Calculated properties

[LAK on r2SCAN geometries] amorphous InGaZnO4 of low density (5.24 g/cm³), O atom (of a hydroxyl; neighbours Ga at 1.89 Å (which has 4 O), Zn at 2.02 Å (4 O); H at 0.973 Å; 0.97 Å from the defect) at interstitial H (charge +1; as a hydroxyl; nearest metals Ga at 2.4 Å, Zn at 2.5 Å, Ga at 2.7 Å, Ga at 3.4 Å and Zn at 3.5 Å) (remark: such values missed their lab check; a learned potential made the glass): C_Q(¹⁷O) = -6.89 MHz, quadrupolar asymmetry parameter η_Q = 0.61
[HSE06 on r2SCAN geometries] amorphous In-Ga-Zn oxide (In:Ga:Zn = 2:1:3), O atom (bonded to 2 In and 2 Zn at 1.94 to 2.25 Å), defect-free, quenched sample 1 (remark: such values missed their lab check; a learned potential made the glass): C_Q(¹⁷O) = 2.82 MHz
[LAK on r2SCAN geometries] In-Ga-O in the amorphous phase (In:Ga at. ratio 1:1), O atom (bonded to 2 In and 2 Ga; 3.37 Å from the defect) at interstitial H (charge -1; as a hydroxyl; nearest metals Ga at 2.5 Å, In at 2.7 Å, Ga at 2.8 Å, In at 3.1 Å and Ga at 3.3 Å) (remark: such values missed their lab check; a learned potential made the glass; it may ionize in a larger cell; metals trap two of the electrons, and in HSE06 such forms are almost never as stable as charge +1; includes a lasting rearrangement of the glass; the sign means little, as η is near 1): C_Q(¹⁷O) = 3.00 MHz
[LAK on r2SCAN geometries] amorphous indium gallium zinc oxide with an atomic ratio of In:Ga:Zn = 5:1:6, O atom (bonded to 1 In and 3 Zn; 2.81 Å from the defect) at interstitial H (charge -1; as H on metal; nearest metals Zn at 1.7 Å, Zn at 1.7 Å, Zn at 1.8 Å, In at 2.9 Å and Zn at 3.3 Å) (remark: such values missed their lab check; a learned potential made the glass; usually not the lowest form at this charge; includes a lasting rearrangement of the glass): C_Q(¹⁷O) = -3.39 MHz
[r2SCAN meta-GGA] amorphous In-Ga oxide (In:Ga = 3:1), O atom (bonded to 2 In and 1 Ga at 1.84 to 2.20 Å), defect-free, quenched sample 3 (remark: such values missed their lab check; a learned potential made the glass): C_Q(¹⁷O) = 5.86 MHz, quadrupolar asymmetry parameter η_Q = 0.58
[HSE06 on r2SCAN geometries] amorphous indium gallium zinc oxide with an atomic ratio of In:Ga:Zn = 1:1:2, O atom (bonded to 2 In and 2 Zn; 3.96 Å from the defect) at interstitial H (charge +1; as a hydroxyl; nearest metals Zn at 2.2 Å, Zn at 2.4 Å, Zn at 2.5 Å, Ga at 2.5 Å and In at 2.7 Å) (remark: such values missed their lab check; a learned potential made the glass): C_Q(¹⁷O) = -2.97 MHz
[HSE06 on r2SCAN geometries] amorphous In-Ga-Zn oxide (In:Ga:Zn = 4:1:1), O atom (of a hydroxyl; neighbours Zn at 2.08 Å (which has 4 O), In at 2.17 Å (5 O), In at 2.31 Å (5 O); H at 1.009 Å; 1.01 Å from the defect) at interstitial H (charge +1; as a hydroxyl; nearest metals Zn at 2.4 Å, In at 2.5 Å, In at 2.6 Å, In at 2.7 Å and In at 2.7 Å) (remark: such values missed their lab check; a learned potential made the glass): C_Q(¹⁷O) = -3.41 MHz, quadrupolar asymmetry parameter η_Q = 0.78
[r2SCAN meta-GGA] In-Zn-O in the amorphous phase (In:Zn at. ratio 1:3), O atom (bonded to 1 In and 3 Zn; 2.73 Å from the defect) (the lower in coupling of 2 such) at an O vacancy holding two H (charge 0; as two H on metals; the missing O was bonded to 2 In and 2 Zn; nearest metals Zn at 1.9 Å, Zn at 2.3 Å, In at 2.4 Å, In at 2.6 Å and Zn at 2.7 Å) (remark: such values missed their lab check; a learned potential made the glass; includes a lasting rearrangement of the glass): C_Q(¹⁷O) = -2.79 MHz, quadrupolar asymmetry parameter η_Q = 0.78
[LAK on r2SCAN geometries] amorphous In-Zn oxide (In:Zn = 1:2), O atom (bonded to 1 In and 3 Zn; 3.94 Å from the defect) at an O vacancy (charge +2; the missing O was bonded to 3 In and 2 Zn; nearest metals Zn at 2.2 Å, In at 2.4 Å, In at 2.4 Å, Zn at 2.4 Å and In at 2.6 Å) (remark: such values missed their lab check; a learned potential made the glass): C_Q(¹⁷O) = 1.97 MHz
[r2SCAN meta-GGA] amorphous In-Ga-Zn oxide (In:Ga:Zn = 2:1:1), O atom (bonded to 2 In and 2 Ga at 1.92 to 2.29 Å), defect-free, quenched sample 7 (remark: such values missed their lab check; a learned potential made the glass): C_Q(¹⁷O) = 2.08 MHz, quadrupolar asymmetry parameter η_Q = 0.77
[HSE06 on r2SCAN geometries] amorphous In-Zn oxide (In:Zn = 5:1), O atom (bonded to 4 In; 2.96 Å from the defect) at an O vacancy holding two H (charge 0; as two H on metals; the missing O was bonded to 4 In and 1 Zn; nearest metals Zn at 1.7 Å, In at 2.4 Å, In at 2.6 Å, In at 2.7 Å and In at 2.7 Å) (remark: such values missed their lab check; a learned potential made the glass): C_Q(¹⁷O) = -1.96 MHz
[HSE06 on r2SCAN geometries] amorphous indium gallium zinc oxide with an atomic ratio of In:Ga:Zn = 1:2:1, O atom (bonded to 3 Ga and 1 Zn; 2.92 Å from the defect) at an O vacancy (charge 0; the missing O was bonded to 2 Ga and 1 Zn; nearest metals Ga at 1.5 Å, Ga at 1.6 Å, Zn at 2.1 Å, Zn at 3.4 Å and Ga at 3.5 Å) (remark: such values missed their lab check; a learned potential made the glass): C_Q(¹⁷O) = 4.12 MHz
[r2SCAN meta-GGA] amorphous Ga-Zn oxide (Ga:Zn = 5:1), O atom (bonded to 2 Ga and 1 Zn; 2.78 Å from the defect) at interstitial H (charge -1; as H on metal; nearest metals Ga at 1.6 Å, Ga at 2.1 Å, Ga at 3.0 Å, Ga at 3.1 Å and Zn at 3.3 Å) (remark: such values missed their lab check; a learned potential made the glass; usually not the lowest form at this charge; includes a lasting rearrangement of the glass): C_Q(¹⁷O) = 5.19 MHz, quadrupolar asymmetry parameter η_Q = 0.30
[r2SCAN with semicore states] amorphous indium gallium zinc oxide with an atomic ratio of In:Ga:Zn = 3:1:2, O atom (bonded to 3 In and 1 Zn at 2.00 to 2.33 Å), sample 1, generated by quenching, no defect introduced (remark: such values missed their lab check; a learned potential made the glass; the sign means little, as η is near 1): C_Q(¹⁷O) = -2.58 MHz
[HSE06 on r2SCAN geometries] In-Zn-O in the amorphous phase (In:Zn at. ratio 2:1), O atom (neighbours In at 2.12 Å (which has 5 O), In at 2.18 Å (6 O), In at 2.22 Å (5 O), In at 2.23 Å (6 O); 2.38 Å from the defect) at an O vacancy (charge +2; the missing O was bonded to 3 In and 1 Zn; nearest metals Zn at 1.9 Å, In at 2.1 Å, In at 2.4 Å, In at 2.9 Å and In at 3.3 Å) (remark: such values missed their lab check; a learned potential made the glass; includes a lasting rearrangement of the glass): C_Q(¹⁷O) = -1.83 MHz, quadrupolar asymmetry parameter η_Q = 0.69
[r2SCAN meta-GGA] amorphous indium gallium zinc oxide with an atomic ratio of In:Ga:Zn = 4:2:3, O atom (bonded to 3 In and 1 Zn; 2.42 Å from the defect) at an O vacancy (charge +2; the missing O was bonded to 2 In and 2 Zn; nearest metals In at 2.2 Å, Zn at 2.3 Å, Zn at 2.4 Å, In at 2.5 Å and In at 3.4 Å) (remark: such values missed their lab check; a learned potential made the glass): C_Q(¹⁷O) = -3.50 MHz, quadrupolar asymmetry parameter η_Q = 0.54
[HSE06 on r2SCAN geometries] amorphous indium gallium zinc oxide with an atomic ratio of In:Ga:Zn = 2:3:1, O atom (bonded to 1 In, 1 Ga and 2 Zn; 3.20 Å from the defect) at an O vacancy holding one H (charge -1; as H on metal; the missing O was bonded to 1 In, 2 Ga and 1 Zn; nearest metals Zn at 1.5 Å, Ga at 1.8 Å, Ga at 2.1 Å, Zn at 2.6 Å and In at 3.6 Å) (remark: such values missed their lab check; a learned potential made the glass; metals trap two of the electrons, and in HSE06 such forms are almost never as stable as charge +1): C_Q(¹⁷O) = 4.71 MHz
[HSE06 on r2SCAN geometries] amorphous indium gallium zinc oxide with an atomic ratio of In:Ga:Zn = 1:3:6, O atom (bonded to 4 Zn; 3.02 Å from the defect) at interstitial H (charge -1; as a hydroxyl; nearest metals Zn at 2.5 Å, Zn at 2.6 Å, In at 2.7 Å, Ga at 3.0 Å and Zn at 3.0 Å) (remark: such values missed their lab check; a learned potential made the glass; it may ionize in a larger cell; metals trap two of the electrons, and in HSE06 such forms are almost never as stable as charge +1; includes a lasting rearrangement of the glass): C_Q(¹⁷O) = -3.25 MHz
[LAK on r2SCAN geometries] amorphous Ga-Zn oxide (Ga:Zn = 1:5), O atom (bonded to 1 Ga and 3 Zn; 3.38 Å from the defect) at an O vacancy (charge +2; the missing O was bonded to 1 Ga and 2 Zn; nearest metals Zn at 2.3 Å, Zn at 2.6 Å, Zn at 2.7 Å, Zn at 2.7 Å and Ga at 3.1 Å) (remark: such values missed their lab check; a learned potential made the glass; includes a lasting rearrangement of the glass): C_Q(¹⁷O) = -3.20 MHz
[LAK on r2SCAN geometries] amorphous indium gallium zinc oxide with an atomic ratio of In:Ga:Zn = 2:2:1, O atom (bonded to 1 In and 2 Ga; 3.66 Å from the defect) at interstitial H (charge -1; as a hydroxyl; nearest metals Ga at 2.4 Å, Zn at 2.4 Å, Ga at 2.6 Å, In at 2.8 Å and Zn at 2.9 Å) (remark: such values missed their lab check; a learned potential made the glass; it may ionize in a larger cell; metals trap two of the electrons, and in HSE06 such forms are almost never as stable as charge +1): C_Q(¹⁷O) = 4.08 MHz
[HSE06 on r2SCAN geometries] Ga₂O₃ in the amorphous state, O atom (bonded to 3 Ga; 3.11 Å from the defect) at an O vacancy holding one H (charge +1; as H on metal; the missing O was bonded to 3 Ga; nearest metals Ga at 1.8 Å, Ga at 1.8 Å, Ga at 2.6 Å, Ga at 3.1 Å and Ga at 3.4 Å) (remark: such values missed their lab check; a learned potential made the glass; the sign means little, as η is near 1): C_Q(¹⁷O) = 6.29 MHz
[r2SCAN with semicore states] In-Zn-O in the amorphous phase (In:Zn at. ratio 1:1), O atom (bonded to 2 In and 1 Zn at 1.89 to 2.14 Å), sample 2, generated by quenching, no defect introduced (remark: such values missed their lab check; a learned potential made the glass): C_Q(¹⁷O) = 6.33 MHz
[r2SCAN with semicore states] amorphous indium gallium zinc oxide with an atomic ratio of In:Ga:Zn = 5:1:3, O atom (bonded to 1 In, 1 Ga and 2 Zn at 1.85 to 2.30 Å), sample 2, generated by quenching, no defect introduced (remark: such values missed their lab check; a learned potential made the glass): C_Q(¹⁷O) = 4.05 MHz